Within LAK on r²SCAN geometries, an O atom (bonded to 2 In and 1 Ga; to 2 In, 1 Ga and 1 Zn without the defect; 3.16 Å from the defect) at an O vacancy holding one H (charge +1; as H on metal; the missing O was bonded to 1 In, 1 Ga and 2 Zn; nearest metals Zn at 1.7 Å, Zn at 1.8 Å, Ga at 2.1 Å, In at 3.0 Å and Zn at 3.2 Å) in amorphous InGaZnO4 (cooled at 3 K/ps) (remark: such values missed their lab check; a learned potential made the glass; includes a lasting rearrangement of the glass) is found to have a nuclear quadrupole coupling constant C_Q of ¹⁷O of 4.22 MHz.